Calculated properties

r2SCAN+rVV10 predicts that C22H32N2O11 in P1 has an electron density of states mass of 4.7 m_e, an effective density of conduction states at 300 K of 2.6e+20 per cm³, a distance to the next conduction band of 0.08 eV, a hole mass of 20 m_e, a hole density of states mass of 12 m_e and an effective density of valence states at 300 K of 1e+21 per cm³.
r2SCAN gives SrPaNb2O8 in I-4 an electron density of states mass of 13 m_e, an effective density of conduction states at 300 K of 1.2e+21 per cm³, a distance to the next conduction band of its spin of 0.01 eV, a hole density of states mass of 21 m_e and an effective density of valence states at 300 K of 2.4e+21 per cm³.
r2SCAN gives CaCuO2 in P21/m an electron density of states mass of 5.4 m_e, an effective density of conduction states at 300 K of 3.1e+20 per cm³, a distance to the next conduction band of its spin of 0.04 eV, a hole mass of 1.8 m_e, a hole density of states mass of 6.5 m_e and an effective density of valence states at 300 K of 4.1e+20 per cm³.
r2SCAN+rVV10 gives C10H12F2O2S in P21 an electron density of states mass of 3.4 m_e, an effective density of conduction states at 300 K of 1.6e+20 per cm³, a distance to the next conduction band of 0.00 eV, a hole mass of 5.6 m_e, a hole density of states mass of 4.5 m_e and an effective density of valence states at 300 K of 2.4e+20 per cm³.
r2SCAN+rVV10 gives Cs4ZnH6 in Cm an electron density of states mass of 2.9 m_e, an effective density of conduction states at 300 K of 1.2e+20 per cm³, a distance to the next conduction band of 0.35 eV, a hole mass of 3.4 m_e, a hole density of states mass of 5.5 m_e and an effective density of valence states at 300 K of 3.3e+20 per cm³.
r2SCAN+rVV10 predicts that C32H32N2O4S4 in P-1 has an electron density of states mass of 2.4 m_e, an effective density of conduction states at 300 K of 9.1e+19 per cm³, a distance to the next conduction band of 0.31 eV, a hole mass of 29 m_e, a hole density of states mass of 9.9 m_e and an effective density of valence states at 300 K of 7.8e+20 per cm³.
r2SCAN+rVV10 gives ordered K1.5Li0.5NpSe3 in C2/m an electron density of states mass of 19 m_e, an effective density of conduction states at 300 K of 2.1e+21 per cm³, a distance to the next conduction band of its spin of 0.06 eV, a hole mass of 26 m_e, a hole density of states mass of 12 m_e and an effective density of valence states at 300 K of 1e+21 per cm³.
r2SCAN gives Na2InCrSe4 in P2/m an electron density of states mass of 1.0 m_e, an effective density of conduction states at 300 K of 2.6e+19 per cm³, a distance to the next conduction band of its spin of 0.35 eV, a hole mass of 0.84 m_e, a hole density of states mass of 2.5 m_e and an effective density of valence states at 300 K of 9.6e+19 per cm³.
r2SCAN+rVV10 gives RbKNaBP2 in C2/m an electron density of states mass of 3.3 m_e, an effective density of conduction states at 300 K of 1.5e+20 per cm³, a distance to the next conduction band of 0.35 eV, a hole mass of 2.1 m_e, a hole density of states mass of 2.6 m_e and an effective density of valence states at 300 K of 1e+20 per cm³.
r2SCAN+U gives Mn2ScInO6 in R3 an electron density of states mass of 4.0 m_e, an effective density of conduction states at 300 K of 2e+20 per cm³, a distance to the next conduction band of its spin of 0.48 eV, a distance to the conduction bottom of the other spin of 1.39 eV, a hole mass of 1.2 m_e and a hole density of states mass of 2.1 m_e.
r2SCAN+rVV10 predicts that AgGeH2F8 in P-1 has an electron density of states mass of 12 m_e, an effective density of conduction states at 300 K of 1.1e+21 per cm³, a distance to the next conduction band of its spin of 4.10 eV, a hole mass of 12 m_e, a hole density of states mass of 9.5 m_e and an effective density of valence states at 300 K of 7.3e+20 per cm³.
r2SCAN+rVV10 predicts that ordered Rb0.2Na0.8Br in C2/m has an electron density of states mass of 0.34 m_e, an effective density of conduction states at 300 K of 5e+18 per cm³, a distance to the next conduction band of 1.85 eV, a hole mass of 3.3 m_e, a hole density of states mass of 4.8 m_e and an effective density of valence states at 300 K of 2.7e+20 per cm³.